First-principles data

Crystal, Symmetry, System, Method, Result
Fe4 Ta1 Zn1, F-43m, -, SOGGA11, average DOS within approximately ±0.2 eV of the Fermi level 0.813 states/eV per atom; spin polarization near the Fermi level 1.42 %; maximum spin magnetic moment on a single atom 1.568 μ_B
ordered MnAl0.5Ga0.5, P4/mmm, -, WC, average DOS within approximately ±0.2 eV of the Fermi level 0.533 states/eV per atom; ⟨vF⟩ 4.805 10⁵ m/s; spin polarization near the Fermi level -31.02 %; maximum spin magnetic moment on a single atom 2.502 μ_B
Ca1 Co1 Fe1 Ge2, I-4m2, -, DFT (r2SCAN), average DOS within approximately ±0.2 eV of the Fermi level 0.485 states/eV per atom; spin polarization near the Fermi level 3.26 %; maximum spin magnetic moment on a single atom 2.724 μ_B
ScHfAu4Si2, Amm2, "-2.4% biaxial strain in the (001) plane, other dimensions held", HSE12s+SOC, average DOS within approximately ±0.2 eV of the Fermi level 0.212 states/eV per atom
C1 Ge1, Imm2, at the lattice parameters of SiC, rev-vdW-DF2, average DOS within approximately ±0.2 eV of the Fermi level 0.167 states/eV per atom
Rh1 Ru1 Ti6, I4/mmm, -, hybrid DFT (HSE06), average DOS within approximately ±0.2 eV of the Fermi level 0.735 states/eV per atom; arithmetic mean of the Voigt and Reuss shear moduli 83.36 GPa; Young's modulus (Voigt–Reuss–Hill average) 213.0 GPa; c11 261.3 GPa; c12 135.7 GPa; c13 107.6 GPa
Bi1 Co2 Mg1 O6, R3, "under biaxial strain of -3% in the (0001) plane, other dimensions fixed", DFT (r2SCAN), average DOS within approximately ±0.2 eV of the Fermi level 0.354 states/eV per atom; strain-induced change in total energy 31.82 meV atom⁻¹; ⟨σ∥⟩ (tension positive) -17.62 GPa
As1 La4 Sn1 Te2, P2/m, -, r2SCAN+rVV10, average DOS within approximately ±0.2 eV of the Fermi level 0.328 states/eV per atom
NiAs-type PtSn, P6_3/mmc, -, DFT-LDA, average DOS within approximately ±0.2 eV of the Fermi level 0.385 states/eV per atom; ⟨vF⟩ 9.293 10⁵ m/s
Ag1 Cu5 Sn2, Pmm2, -, DFT (PBEsol), average DOS within approximately ±0.2 eV of the Fermi level 0.253 states/eV per atom
Y2Ni3SnGe4, P-4m2, on the lattice of Y2Ni3AlGe4, BEEF-vdW, average DOS within approximately ±0.2 eV of the Fermi level 0.322 states/eV per atom
Fe2 Mn1 Ni5 Pt2, P4/mmm, +1% uniaxial strain parallel to [100], DFT (PBEsol), average DOS within approximately ±0.2 eV of the Fermi level 1.293 states/eV per atom; spin polarization near the Fermi level -27.03 %; maximum spin magnetic moment on a single atom 3.191 μ_B; strain-induced change in total energy 0.893 meV atom⁻¹; uniaxial tensile stress (negative in compression) 2.282 GPa